Calculated properties

ZnTe, Ru dopant on a Zn site by DD-RSH-CAM => closest ruthenium–tellurium distance, charge state +2 2.52 Å, displacement of Ru from the lattice site in charge state +2 0.11 Å, closest ruthenium–tellurium distance, charge state +1 2.56 Å, displacement of Ru from the lattice site in charge state +1 0.08 Å, closest ruthenium–tellurium distance, charge state 0 2.57 Å, displacement of Ru from the lattice site in charge state 0 0.01 Å